r2SCAN+rVV10 predicts that a surface Hf atom (bonded to 5 O and N, and to F of the adsorbate; 1.3 Å below the adsorbate-free surface's top heavy atom) beside reacted F2 (split into F (on N) and F (on Hf)) on aminated monoclinic HfO2(001) with 3.8 × 10¹⁴ cm⁻² bridging NH2 and 3.8 × 10¹⁴ cm⁻² bridging OH (coverage 0.95 per nm²) (remark: the surface is metastable, as it has a lower form; other products may be lower) has a Hf-O bond length (min) of 2.00 Å, a longest Hf–O bond length of 2.21 Å, a d_Hf-N of 2.41 Å and a substrate–adsorbate bond distance d(Hf–F) of 2.14 Å.